{"compound": "Sc3PdGa5", "space_group": "#189", "method": "GGA-PBEsol", "bulk modulus B0 [GPa]": 107}
{"compound": "AuInSTe", "space_group": "Cc", "method": "MACE-MPA-0 (machine-learned potential)", "bulk modulus B0 [GPa]": 12}
{"compound": "CsZnBiF6", "space_group": "#149", "method": "GGA-PBEsol", "bulk modulus B0 [GPa]": 26}
{"compound": "InGa2Al2P5", "space_group": "I-4m2", "method": "GGA-PBEsol", "bulk modulus B0 [GPa]": 82}